{"formula": "C₇H₇NO₆Sr", "sg": "P1̄", "case": "F-on-O substitution, 2i site, fractional coordinates 0.35, 0.85, 0.47, in equilibrium with the competing phases the host would decompose into", "xc": "r2SCAN+rVV10 with HSE06 band edges", "E_f(q = +1, EF = E_VBM) [eV]": -1.32}